## GaN(101̄0) (clean surface), etch step CF4(g) → CF3 (on 1 Ga and 1 N) + F (on 1 Ga) (CF4 breaking its C-F bond), 0.99 nm² surface cell
RPBE//r²SCAN+rVV10 results
remark: not checked against measurements
activation energy from the adsorbed state: 1.79 eV
E(TS) − E(separated reactants): 1.97 eV
reverse barrier height: 3.75 eV
effective activation energy Ea,eff (greatest rise from any state to any later state): 1.97 eV

## α-cristobalite SiO2(101) with 2.4 OSiMe3 and 2.4 OH per nm², reaction O-H* + HfCl4 → O-HfCl3* + HCl (first ligand exchange), 1.63 nm² surface cell
HSE06-D3(BJ)//r²SCAN+rVV10 results
remark: r2SCAN+rVV10 missed its lab check on barriers
activation energy from the adsorbed state: 0.71 eV
apparent activation energy (TS relative to the separated reactants): -0.37 eV
barrier for the back reaction of the adsorbed products: 0.30 eV
overall barrier height, largest energy difference between any state and a later, higher one, counting desorption: 0.79 eV

## clean silicon (100) surface with buckled Si-Si dimers and p(2×2) periodicity, etch step CHF3(g) → CHF2 (on 1 Si) + F (on 1 Si) (CHF3 breaking its C-F bond), 1.18 nm² surface cell
RPBE//r²SCAN+rVV10 results
remark: not checked against measurements
activation energy from the adsorbed state: 0.80 eV
energy of the transition state relative to the isolated reactants: 0.89 eV
activation energy of the reverse reaction: 2.97 eV
max_(i<j) (Ej − Ei) along the reaction path: 0.89 eV

## clean amorphous HfO₂ surface, etch step CCl4(g) → CCl3 (near the surface, with no covalent bond to it) + Cl (on 1 Hf), where the CCl3 is held as a cation (CCl4 breaking its C-Cl bond), 1.19 nm² surface cell
RPBE//r²SCAN+rVV10 results
remark: not checked against measurements; one patch of a glass that a learned potential made
activation energy from the adsorbed state: 0.38 eV
energy of the transition state relative to the isolated reactants: 0.67 eV
activation energy of the reverse reaction: 0.05 eV
max_(i<j) (Ej − Ei) along the reaction path: 0.67 eV

## otherwise H-covered Si(001)-(2×1) with SB steps (rebonded), reaction SiH4(g) → SiH3* + H* (dissociative adsorption; SiH3 goes to the Ge atom and H to the Si atom) at two neighbouring rebonded atoms at a step's foot (bare Si and bare Ge), 4.73 nm² surface cell
RPBE//r²SCAN+rVV10 results
remark: r2SCAN+rVV10 missed its lab check on barriers
activation energy from the adsorbed state: 0.10 eV
apparent activation energy (TS relative to the separated reactants): 0.02 eV
activation energy of the reverse reaction: 1.86 eV

## chlorine-terminated Ge(111) surface, reaction SiH2(g) + Cl* → SiH2Cl* (insertion in a surface bond) at a surface Ge atom, 1.25 nm² surface cell
HSE06-D3(BJ)//r²SCAN+rVV10 results
remark: not checked against measurements; a barrierless path may exist; other bonds change too; the products lie above the transition state; the saddle covers only part of the step
activation energy from the start of the reaction path: 1.26 eV

## H-precovered 4H-SiC(0001) surface with bilayer steps, bare only where the reaction needs open sites, reaction SiH2(g) → SiH2* (addition to dangling bonds; the Si atom bridges the two sites) at an atom of a step's edge and the lower terrace's nearest (bare C and bare Si), 2.62 nm² surface cell
r²SCAN+rVV10 results
remark: this method missed its lab check on barriers; no saddle was found
activation energy from the start of the reaction path: 0.00 eV

## Mo (110), bare, reaction [C4H9S]* + Mo(C6H6)2 → [C4H9S]Mo(C6H6)* + C6H6 at a full inhibitor layer of butanethiol (bound by BuSH → C4H9S* + ½ H2; 5.9 per nm²), less one molecule per cell,, 1.54 nm² supercell
r²SCAN+rVV10 results
remark: not checked against measurements; from a constrained structure, not a true saddle; its electronic state is in doubt
activation barrier from the adsorbed state: 5.41 eV

## bare TiN(100), reaction Ru(PhEt)(Et-chd) → Ru(PhEt)* + Et-chd* (Ru(PhEt)(Et-chd) = (1-ethyl-1,4-cyclohexadiene)(ethylbenzene)ruthenium) at a full inhibitor layer of pyridine (bound by pyridine → C5H4N* + ½ H2; 4.5 per nm²), less one molecule per cell,, 1.78 nm² cell
optB88-vdW//r²SCAN+rVV10 results
remark: not checked against measurements; from a constrained structure, not a true saddle; its electronic state is in doubt
activation barrier from the adsorbed state: 4.35 eV

## amorphous Si3N4 with 4.3 NH2 and 4.3 NH per nm², reaction MoF6 → MoF5* + F* (opening one of the surface's Si-N bonds), 1.16 nm² cell
rev-vdW-DF2//r²SCAN+rVV10 results
remark: r2SCAN+rVV10 missed its lab check on barriers; its edge-sharing tetrahedra may be unusually reactive; one patch of a glass that a learned potential made; the slab has a lower form
activation barrier from the adsorbed state: 0.50 eV
apparent barrier (transition state vs. separated reactants): -0.45 eV

## otherwise H-terminated Si₀.₇₅Ge₀.₂₅(001)-(2×1), coherently strained to Si (−1.0% strain), reaction SiHCl3(g) → SiHCl2* + Cl* (dissociative adsorption; SiHCl2 goes to the Ge atom and Cl to the Si atom) at the two atoms of one dimer (bare Si and bare Ge), 2.36 nm² surface cell
rev-vdW-DF2//r²SCAN+rVV10 results
remark: r2SCAN+rVV10 missed its lab check on barriers; one random arrangement of the alloy
activation energy from the adsorbed state: 0.29 eV
apparent activation energy (TS relative to the separated reactants): -0.08 eV
activation energy of the reverse reaction: 1.84 eV
ΔE‡_overall, largest rise from any state to a subsequent one: 0.29 eV

## Cl-covered Ti(0001) (5.1 Cl atoms per nm² on the terrace), etch step *TiCl2 + *Cl → TiCl3(g) (the Ti is an adatom, and takes Cl from the terrace), 1.19 nm² surface cell
RPBE//r²SCAN+rVV10 results
remark: not checked against measurements; a higher saddle may lie on the way; its electronic state is in doubt; r2SCAN+rVV10's magnetism here may be an artefact
activation energy Ea: 0.29 eV

## bare Co(0001), reaction C2H3O2* → C2H3O* + O* at a full inhibitor layer of acetic acid (bound by AcOH → C2H3O2* + ½ H2; 6.8 per nm²), 1.47 nm² cell
r²SCAN+rVV10 results
remark: this method missed its lab check on layers' densities and losses; other bonds change too
activation energy barrier: 1.26 eV

## fluorinated β-Ga₂O₃(010) with 11.6 F/nm², ligand transfer F* + AlH(CH3)2 → H* + AlF(CH3)2, which hands H to a top Ga atom (originally bonded to 3 F and 2 O), 1.37 nm² surface cell
rev-vdW-DF2//r²SCAN+rVV10 results
remark: r2SCAN+rVV10 missed its lab check on barriers; a lower path may exist; the surface is metastable, as it has a lower form
activation energy from the adsorbed state: 0.43 eV
energy of the transition state relative to the isolated reactants: -2.07 eV
ETS − E_products(ads): 0.10 eV
maximum energy climb along the path through desorption, from any state to a later one: 1.22 eV

## amorphous TiO₂ film surface with an areal OH density of 4.1/nm², reaction C5H13O3Si* + H2 → C5H14O3Si + H* at a full inhibitor layer of trimethoxy(propyl)silane (bound by Si(nPr)(OMe)3 + H* → SiC5H13O2* + CH4O; 2.0 per nm²), 1.46 nm² supercell
HSE06-D3(BJ)//r²SCAN+rVV10 results
remark: r2SCAN+rVV10 missed its lab check on layers' densities and losses; one patch of a glass that a learned potential made
activation barrier from the adsorbed state: 1.81 eV
apparent barrier (transition state vs. separated reactants): 1.70 eV
ΔE_rxn (separated reactants → adsorbed products): 1.47 eV
overall reaction energy, separated reactants to separated products: 2.62 eV
E_des of the gaseous product: 1.15 eV

## Pt (111), bare, reaction Hf(NMe2)4 → C8H23HfN4* + H* (by C-H scission; Hf(NMe2)4 = tetrakis(dimethylamido)hafnium), 1.07 nm² supercell
r²SCAN+rVV10 results
remark: this method missed its lab check on barriers; its electronic state is in doubt
activation barrier from the adsorbed state: 0.75 eV
apparent barrier (transition state vs. separated reactants): -3.52 eV

## bare GaSb(110) surface, reaction Te (adatom) + Sb (top layer) → Te (top layer) + Sb (adatom) (an adatom's exchange into the top layer), 1.58 nm² surface cell
rev-vdW-DF2//r²SCAN+rVV10 results
remark: not checked against measurements; a spin crossing wasn't calculated; a structure isn't fully relaxed; its electronic state is in doubt
activation energy referenced to an intermediate: 0.86 eV
reverse reaction barrier measured from an intermediate: 0.99 eV

## (0001)-oriented α-Al₂O₃ with a hydroxylated surface, 15.3 bridge-bonded OH per nm², reaction O-H* + BCl3 → O-BCl2* + HCl (first ligand exchange), 1.37 nm² surface cell
rev-vdW-DF2//r²SCAN+rVV10 results
remark: r2SCAN+rVV10 missed its lab check on barriers
activation energy from the adsorbed state: 0.28 eV
apparent activation energy (TS relative to the separated reactants): -1.12 eV

## otherwise clean 2×1 surface of fully strained Si₀.₂₅Ge₀.₇₅(001) on Si, in-plane strain −3.0%, reaction Cl* + H* → HCl(g) (recombinative desorption) at neighbouring atoms of two dimers in one row (Si-Cl and Si-H), 2.36 nm² surface cell
r²SCAN+rVV10 results
remark: this method missed its lab check on barriers; a state with two lone dangling bonds may have a lower, spin-polarized form; one random arrangement of the alloy; the saddle may be that of another motion
reaction barrier: 2.32 eV
barrier for the back reaction of the adsorbed products: 0.06 eV
overall barrier height, largest energy difference between any state and a later, higher one, counting desorption: 2.65 eV

## uncovered Ru(0001) surface, etch step NF3(g) → F (on 2 Ru) + 2 F (each on 3 Ru) + N (on 1 Ru) (NF3 breaking its N-F bond), 1.01 nm² surface cell
RPBE//r²SCAN+rVV10 results
remark: not checked against measurements
activation energy from the adsorbed state: -0.01 eV
energy of the transition state relative to the isolated reactants: 0.24 eV
activation energy of the reverse reaction: 5.90 eV
max_(i<j) (Ej − Ei) along the reaction path: 0.25 eV

## F/H-terminated AlN(101̄0) (one F per surface Al, one H per surface N), etch step *AlF + *N + HF(g) + HF(g) → *AlF-F + *N-H + HF(g) (HF splitting its H-F bond over AlF and N, with a second HF as the proton's relay), 0.93 nm² surface cell
r²SCAN+rVV10 results
remark: not checked against measurements; a higher saddle may lie on the way; the saddle covers only a later part of the step
activation energy from the adsorbed state: 1.54 eV
E(TS) − E(separated reactants): 0.38 eV